r2SCAN + spin-orbit coupling gives C₄H₈Br₂O₂Zn (P2₁/c, No. 14) a r2SCAN band gap with spin-orbit coupling of 4.97 eV. r2SCAN + spin-orbit coupling gives Rb3NaCe2Te6 (C2/m) a r2SCAN band gap with spin-orbit coupling of 0.70 eV. r2SCAN + spin-orbit coupling gives Li2V2O3(PO4)2 (P21212) a r2SCAN band gap with spin-orbit coupling of 2.09 eV. r2SCAN + spin-orbit coupling gives Na₅At₄Cl (I4/mmm, No. 139) a r2SCAN band gap with spin-orbit coupling of 2.47 eV. r2SCAN + spin-orbit coupling predicts that AuInGeSe₃ (Cmcm, No. 63) has a r2SCAN band gap with spin-orbit coupling of 0.57 eV. r2SCAN + spin-orbit coupling gives Ba2HgO2At2 (C2/m) a r2SCAN band gap with spin-orbit coupling of 2.35 eV. r2SCAN + spin-orbit coupling gives BaCa3S4 (P63/mmc) a r2SCAN band gap with spin-orbit coupling of 2.50 eV. r2SCAN + spin-orbit coupling gives C₂₀H₂₄Cl₂N₈Ru (I4, No. 79) a r2SCAN band gap with spin-orbit coupling of 1.86 eV. r2SCAN + spin-orbit coupling predicts that BaSrSi (Pnma, No. 62) has a r2SCAN band gap with spin-orbit coupling of 0.71 eV. r2SCAN + spin-orbit coupling gives CaNTe (P21/c) a r2SCAN band gap with spin-orbit coupling of 1.52 eV. r2SCAN + spin-orbit coupling predicts that rutile magnesium difluoride has a r2SCAN band gap with spin-orbit coupling of 8.07 eV. In the lab, it shows a band gap of 12.0 eV. r2SCAN + spin-orbit coupling predicts that K₂BaPbBi₂ (Pmc2₁, No. 26) has a r2SCAN band gap with spin-orbit coupling of 0.00 eV. r2SCAN + spin-orbit coupling gives ZnC₆H₂O₄N₂·2H₂O (P1̄, No. 2) a r2SCAN band gap with spin-orbit coupling of 2.30 eV. r2SCAN + spin-orbit coupling gives YAg2ScO4 (P-3m1) a r2SCAN band gap with spin-orbit coupling of 2.70 eV. r2SCAN + spin-orbit coupling predicts that SrSnB2S6 (R-3) has a r2SCAN band gap with spin-orbit coupling of 1.45 eV. r2SCAN + spin-orbit coupling predicts that C₁₂H₂₄INaO₆ (R3̄, No. 148) has a r2SCAN band gap with spin-orbit coupling of 4.66 eV. r2SCAN + spin-orbit coupling gives ordered Rb₀.₅K₂.₅OCl (Amm2, No. 38) a r2SCAN band gap with spin-orbit coupling of 1.50 eV. r2SCAN + spin-orbit coupling gives SrHf4(AsO4)6 (R-3) a r2SCAN band gap with spin-orbit coupling of 5.27 eV. r2SCAN + spin-orbit coupling predicts that SrAcGaS₄ (P2₁/m, No. 11) has a r2SCAN band gap with spin-orbit coupling of 2.22 eV. r2SCAN + spin-orbit coupling gives Ca₂OSe (P4/nmm, No. 129) a r2SCAN band gap with spin-orbit coupling of 2.85 eV. r2SCAN + spin-orbit coupling gives B₂SO₆ (Ibam, No. 72) a r2SCAN band gap with spin-orbit coupling of 7.41 eV. r2SCAN + spin-orbit coupling gives RbLiCd₃O₄ (Cm, No. 8) a r2SCAN band gap with spin-orbit coupling of 1.21 eV. r2SCAN + spin-orbit coupling predicts that ordered Ba₀.₅Sr₀.₅HF₃ (C2/c, No. 15) has a r2SCAN band gap with spin-orbit coupling of 7.80 eV. r2SCAN + spin-orbit coupling gives C9H9NO3 (P-1) a r2SCAN band gap with spin-orbit coupling of 1.88 eV. r2SCAN + spin-orbit coupling predicts that CsCuS6 (P-1) has a r2SCAN band gap with spin-orbit coupling of 1.02 eV. When it is measured, the band gap is 2.2 eV. r2SCAN + spin-orbit coupling predicts that Sr6AsP2N (P21/c) has a r2SCAN band gap with spin-orbit coupling of 1.17 eV. r2SCAN + spin-orbit coupling predicts that Li₂CeBr₆ (P3̄1c, No. 163) has a r2SCAN band gap with spin-orbit coupling of 1.34 eV. r2SCAN + spin-orbit coupling gives Ra₄ScWReO₁₂ (R3m, No. 160) a r2SCAN band gap with spin-orbit coupling of 2.23 eV. r2SCAN + spin-orbit coupling predicts that PdGa₂Br₆Cl₂ (C2/m, No. 12) has a r2SCAN band gap with spin-orbit coupling of 1.64 eV. r2SCAN + spin-orbit coupling predicts that Na₅AuCl₄ (I4/mmm, No. 139) has a r2SCAN band gap with spin-orbit coupling of 2.24 eV. r2SCAN + spin-orbit coupling gives Rb4KTl3Br8 (R-3m) a r2SCAN band gap with spin-orbit coupling of 3.68 eV. r2SCAN + spin-orbit coupling gives Ta₃TeIBr₆ (P3m1, No. 156) a r2SCAN band gap with spin-orbit coupling of 0.90 eV.